First-principles data

At the DFT (PBE) level, Bi1 Na1 S2 in Cmmm (remark: doubtful) shows a hole mass (harmonic mean over directions) of 1.548 m_e.

At the rev-vdW-DF2 level, Nb1 S2 Se2 Ta1 in P3m1 (+3% biaxial strain in the (0001) plane) shows a volume of 21.8 Å³/atom.

According to MACE-MPA-0 (machine-learned potential), Co1 Nb2 Ru1 in P4/mmm (remark: doubtful: it relaxed to a cell whose proportions differ from the given one's by over 8%) has a bulk modulus of 202 GPa.

According to PBE0@PBE, GeHf2N4 in Pm has a calculated smallest direct gap of 3.308 eV.